Calculated properties

## Hf₃SSe₅ in R3, (0001) biaxial strain, ε_∥ = +1%, ε_⊥ = 0
SCAN results
conduction-band effective mass: 0.54 m₀

## SnF2Br2 in Cmmm, +2.4% biaxial strain in the (010) plane
optB86b-vdW results
conduction-band effective mass: 0.41 m₀

## GeSi2N4 in Pm, +1.5% uniaxial strain along [100], other dimensions held
GFN1-xTB (tight binding) results
remark: doubtful
conduction-band effective mass: 1.25 m₀

## TiO₂ (titanium dioxide) in P3₁21, +0.5% uniaxial strain parallel to [0001]
DFT-LDA results
conduction-band effective mass: 1.16 m₀
experimental value: unstrained TiO2 (anatase, I41/amd): electron mass = 1 m_e (smallest effective mass, slightly oxygen-deficient)

## MgZn₂Te₃ in P3m1
PBEsol+D3(BJ) results
conduction-band effective mass: 0.10 m₀

## WMoO₆ in Amm2
GGA-PBE results
conduction-band effective mass: 0.48 m₀

## K₂SnGeCl₆ in Pm
r²SCAN results
conduction-band effective mass: 1.71 m₀

## TiGeSi2O8 in P3m1
SCAN results
remark: doubtful
conduction-band effective mass: 4.96 m₀

## SnSi₃O₈ in P3m1
revTPSS results
conduction-band effective mass: 0.77 m₀

## GaAlB₂N₄ in Amm2
vdW-DF-cx results
conduction-band effective mass: 0.47 m₀

## W₄SSe₇ in P3m1, (0001) biaxial strain, ε_∥ = +2.4%, ε_⊥ = 0
rev-vdW-DF2 results
conduction-band effective mass: 0.46 m₀

## SnSb2O6 in R3, +0.5% uniaxial strain along [11-20]
PBE+D3(BJ) results
conduction-band effective mass: 1.31 m₀

## AgLi₇O₄ in R-3m
GGA-PBEsol results
conduction-band effective mass: 0.95 m₀

## SiGeO₄ in P1, at 2 GPa
GGA-PBE results
conduction-band effective mass: 0.78 m₀

## YHf₂TaO₈ in I-4
GGA-PBE results
conduction-band effective mass: 1.89 m₀

## SnC in P3m1
GGA-PBE results
conduction-band effective mass: 0.07 m₀

## Ga₂AlAs₃ in Imm2, uniaxial strain ∥ [010]: +1.6%, transverse dimensions constant
GLLB-SC results
conduction-band effective mass: 0.06 m₀

## ScInH₂F₂ in R3m
rev-vdW-DF2 results
conduction-band effective mass: 0.32 m₀

## Cu2GaAlO4 in P-3m1, -3% biaxial strain in the (0001) plane
WC results
conduction-band effective mass: 0.52 m₀

## InGaSe₂ in P3m1, (0001) in-plane biaxial strain of -0.75%
optB88-vdW results
conduction-band effective mass: 0.10 m₀

## 4H-silicon carbide, +2.4% uniaxial strain parallel to [1-100]
GGA-PBE results
remark: doubtful: the result may have an error that comes from the set-up or the analysis
conduction-band effective mass: 0.34 m₀
experimental value: unstrained SiC (4H, P63mc): electron mass = 0.4 m_e (per valley with 3 valleys, used for Richardson constant on (0001))

## InGaAl₂N₄ in P3m1, (0001) in-plane biaxial strain of +1%
GGA-PBE results
conduction-band effective mass: 0.18 m₀

## AlNbO4 in P-4m2, at 5 GPa
vdW-DF results
remark: doubtful
conduction-band effective mass: 0.79 m₀

## Sn₂GeSi₃N₈ in Pm, (010) biaxial strain, ε_∥ = -3%, ε_⊥ = 0
DFT-LDA results
conduction-band effective mass: 0.37 m₀

## AgAlPt3O8 in R3m, -2% biaxial strain in the (0001) plane
GGA-PBE results
conduction-band effective mass: 0.98 m₀

## SnSiO₄ in P2
DFT-LDA results
conduction-band effective mass: 0.48 m₀

## K₂Si₂O₅ (potassium disilicate) in I4₁/a, (110) in-plane biaxial strain of +2%
PBE+D3 results
conduction-band effective mass: 0.51 m₀

## CdZnIn4O8 in F-43m, at 20 GPa
mBJ results
conduction-band effective mass: 0.33 m₀

## WMoSe₄ in P-6m2
GFN1-xTB (tight binding) results
remark: doubtful
conduction-band effective mass: 1.06 m₀

## Sn₂HfTiO₆ in Amm2, +1.2% uniaxial strain parallel to [001]
GGA-PBEsol results
conduction-band effective mass: 0.98 m₀

## Ga₂B₂N₃As in Pmm2
rVV10 results
conduction-band effective mass: 0.35 m₀

## BaSrPb₂O₆ in Pmma, Pmma-type order, 67% pairs of dissimilar atoms
mBJ results
conduction-band effective mass: 0.40 m₀